Computed values

Q: What does r2SCAN on HSE06 geometries give for Zr on the Hf site paired with Al on the Hf site in monoclinic HfO2 (charge 0, spin 1/2, about C1 symmetry, nucleus: Hf with 7 O at 2.04 to 2.29 Å, 2.29 Å from the atom with the most spin) (remark: a lower, rearranged state exists; the isotropic part lacks core polarization)?
A: The isotropic component of the ¹⁷⁷Hf hyperfine tensor is -14.2 MHz and the ¹⁷⁷Hf dipolar HFC A_dip (A∥ = A_iso + 2A_dip) is -0.70 MHz.